Calculations on Ti2LiAl3 [Cmmm] with r²SCAN yield an electrical resistivity at 300 K of 16.2 μΩ-cm. Calculations on tetragonal GaAgV [P4/nmm] with GGA-PBEsol yield an electrical resistivity at 300 K of 17.3 μΩ-cm. Calculations on Cd2PtAg [P4/mmm] with r²SCAN yield an electrical resistivity at 300 K of 5.9 μΩ-cm. With GGA-PBEsol, we obtain for BaScZn2Ge2 [P-3m1] an electrical resistivity at 300 K of 38.7 μΩ-cm. Calculations on Zr2CO [R-3m] (+1% uniaxial strain along [0001], other dimensions held) with GGA-PBEsol yield an electrical resistivity at 300 K of 15.4 μΩ-cm. Calculations on rhombohedral CuMg2Ba [R3m] with GGA-PBEsol yield an electrical resistivity at 300 K of 30.1 μΩ-cm. Calculations on Ru3Rh [Pmm2] with r²SCAN yield an electrical resistivity at 300 K of 9.4 μΩ-cm. With r²SCAN, we obtain for orthorhombic Al3Co [Cmcm] an electrical resistivity at 300 K of 14.8 μΩ-cm.